Calculated properties

DyVO3 [P21/c, monoclinic] | r2SCAN+U (remark: 4f levels left out) | energy above hull: 0.0 meV/atom | density: 7.76 g/cm³ | net moment without 4f moments: 0.00 μB per formula unit